DFT results

According to PBEsol, Ga2InO6Sc (R3) (remark: doubtful) has a hole mass (harmonic mean over directions) of 1.803 m_e.
At the PBEsol level, a neutral missing Cu atom (VCu) (16-fold site) in AuBe5-type Cu5Zr (calculated in a cell of 24 atoms) shows a density of states within about 0.4 eV of the Fermi level of 0.503 states/eV per atom.
According to PBE, AlGaSb2(010) (Pmc2_1) (22.5-Å-thick slab) (remark: doubtful: it includes the strain energy of another functional's geometry) has a surface energy of 0.49 J/m².
According to PBEsol, a Nb dopant on a Sn site (NbSn) (next to 3 S and 3 Se) in S5Se3Sn4 (R3m) (on 1 of 8 sublattice sites) has a substitution energy of -0.72 eV.
According to PBEsol, As3N5 (Imm2) has a transverse speed of sound in a polycrystal of 3.358 km/s and an elastic Debye temperature of 492.4 K.
At the SCAN level, the (100) surface of Ge2Si5C (I-4) (10.5 Å film) shows an ionization potential of 5.03 eV.
When In (I4/mmm) is measured, the mean surface energy is 0.6 J/m². According to PBE, the (001) face of In (indium) (Fm-3m) (7.2-Å-thick slab) has a surface energy of 0.31 J/m².
At the PBE+D3 level, an isolated sheet of GaSeTeTl (P-3m1) (2 layers thick) shows a density of states within about 0.2 eV of the Fermi level of 0.112 states/eV per atom.